We ran ωB97X-D3(BJ) on the TS of the ligand exchange VOCl3(g) + AlH3(g) → VH(O)Cl2(g) + AlH2Cl(g) (reaction path with 2S+1 = 1) and found that its length of the forming Al–Cl bond is 3.03 angstrom and its Mayer bond order of the forming Al-Cl bond is 0.12. When gaseous MoCl4(NCMe)2⁺ (doublet, cation of: bis(acetonitrile)tetrachloromolybdenum) is calculated with ωB97X-D3(BJ), the maximum bond angle θ(Cl-Mo-N) is 179 ° and the bond angle ∠(N–Mo–N) is 91 °.